Computed values

Task: estimate the ωB97M-V//ωB97X-D3(BJ) result for gaseous Mg(NiPr2) (name: (diisopropylamido)magnesium) (remark: not checked against measurements).
Answer: first adiabatic ionization energy (cation relaxes to a rearranged structure) 6.34 eV

Q: What does ωB97M-V//ωB97X-D3(BJ) give for gaseous Pt(NH2) (name: amidoplatinum) (remark: not checked against measurements)?
A: The adiabatic ionization energy is 8.27 eV.

Q: What does ωB97M-V//ωB97X-D3(BJ) give for gaseous Cr(CO)4(N2) (name: tetracarbonyl(dinitrogen)chromium) (remark: not checked against measurements; far from the other functionals; the double hybrid and the other functionals disagree; a ground state's spin is unsure)?
A: The adiabatic ionization energy is 6.92 eV.

Task: estimate the ωB97M-V//ωB97X-D3(BJ) result for gaseous MoCl5(hmds) (name: (bis(trimethylsilyl)amido)pentachloromolybdenum) (remark: not checked against measurements; the ion is at best metastable).
Answer: first adiabatic ionization energy (cation relaxes to a rearranged structure) 7.54 eV

Task: estimate the CCSD(T)//ωB97X-D3(BJ) result for gaseous [MgBr2]2 (name: magnesium dibromide dimer) (remark: not checked against measurements).
Answer: adiabatic ionization energy 9.80 eV, vertical electron affinity 0.71 eV, electron affinity (adiabatic, anion rearranged) 1.83 eV and vertical detachment energy (VDE) of the structurally rearranged anion 2.76 eV

Q: What does ωB97M-V//ωB97X-D3(BJ) give for gaseous In(NH2)(NHtBu) (name: amido(tert-butylamido)indium) (remark: not checked against measurements)?
A: The adiabatic ionization energy is 6.23 eV.

Task: estimate the ωB97M-V//ωB97X-D3(BJ) result for gaseous Mo(vtms)(CO)4 (name: tetracarbonyl(vinyltrimethylsilane)molybdenum) (remark: not checked against measurements; far from the other functionals; a structure keeps a stray imaginary mode).
Answer: adiabatic ionization energy 7.04 eV

Task: estimate the ωB97M-V//ωB97X-D3(BJ) result for gaseous CoCp(PF3) (name: (cyclopentadienyl)(trifluorophosphine)cobalt) (remark: not checked against measurements; a ground state's spin is unsure).
Answer: adiabatic ionization energy 7.20 eV

Q: What does ωB97M-V//ωB97X-D3(BJ) give for gaseous Ti(iPr)3 (name: triisopropyltitanium) (remark: not checked against measurements)?
A: The first adiabatic ionization energy (cation relaxes to a rearranged structure) is 5.31 eV.

Task: estimate the r2SCAN-D4//ωB97X-D3(BJ) result for gaseous Pt(CO)2(py) (name: dicarbonyl(pyridine)platinum) (remark: not checked against measurements).
Answer: adiabatic ionization energy 7.12 eV, vertical electron affinity 0.57 eV, adiabatic EA with the anion optimized to a complex of weakly interacting fragments 0.81 eV and VDE (fragmented anion, loosely held together) 1.58 eV

Q: What does r2SCAN-D4//ωB97X-D3(BJ) give for gaseous MnBr(CO)4 (name: bromotetracarbonylmanganese) (remark: not checked against measurements; this method's vertical and adiabatic electronic energies are in an impossible order, so at least one is poor)?
A: The adiabatic ionization energy is 9.16 eV.

Task: estimate the ωB97M-V//ωB97X-D3(BJ) result for gaseous BMe(NC4H8) (name: methyl(pyrrolidino)boron) (remark: not checked against measurements).
Answer: adiabatic ionization energy 5.35 eV

Q: What does ωB97M-V//ωB97X-D3(BJ) give for gaseous Cr(CO)(NO) (name: carbonyl(nitrosyl)chromium) (remark: not checked against measurements; spin-contaminated)?
A: The adiabatic ionization energy is 6.97 eV.

Task: estimate the ωB97M-V//ωB97X-D3(BJ) result for gaseous CrO2(OtBu) (name: (tert-butoxo)dioxochromium) (remark: not checked against measurements).
Answer: adiabatic ionization energy 9.63 eV